Simulation summary

Compound  Symmetry  Case  Theory  Remark  Result
Cu  #225  free-standing (100) slab, 1.43 nm thick,, 8-layer slab at 300 K, current in the [001] direction  r²SCAN  not checked against measurements  width-normalised Sharvin conductance GSh/W 19.1 G₀/nm; area-specific ballistic conductance G_bal/A 1.04 ×10¹⁵ S/m²; ballistic conductance per unit area normalised by its bulk value 0.937; fraction of bulk conductivity at the same constant scattering time 0.892
Ta  #229  free-standing (100) slab, 0.66 nm thick,, 4-layer slab at 300 K, current in the [001] direction  PBEsol on rescaled r2SCAN geometries  not checked against measurements  width-normalised Sharvin conductance GSh/W 7.48 G₀/nm; area-specific ballistic conductance G_bal/A 0.883 ×10¹⁵ S/m²; ballistic conductance per unit area normalised by its bulk value 0.477; fraction of bulk conductivity at the same constant scattering time 0.271
MoSi2  #139  free-standing (110) slab, 1.13 nm thick,, 5 atomic planes, ordered array of 5.6 F adatoms per nm² on the upper surface, at 300 K, current flow in the [1-1-1] direction  PBEsol on rescaled r2SCAN geometries  not checked against measurements  width-normalised Sharvin conductance GSh/W 4.32 G₀/nm; area-specific ballistic conductance G_bal/A 0.296 ×10¹⁵ S/m²; ballistic conductance per unit area normalised by its bulk value 1.90; fraction of bulk conductivity at the same constant scattering time 1.13; G_bal/G_bal,clean along the same crystal direction 0.866
Mo3Si  #223  free-standing (100) slab, 0.67 nm thick,, 5 atomic layers thick, Mo/Si-terminated on both sides, at 300 K, current parallel to the better-conducting in-plane <100> axis  RPBE on rescaled r2SCAN geometries  not checked against measurements  width-normalized ballistic conductance at ΔEF = -0.2 eV 7.27 G₀/nm; width-normalized ballistic conductance at ΔEF = -0.1 eV 8.88 G₀/nm; width-normalized ballistic conductance at ΔEF = +0.1 eV 8.00 G₀/nm; width-normalized ballistic conductance at ΔEF = +0.2 eV 8.35 G₀/nm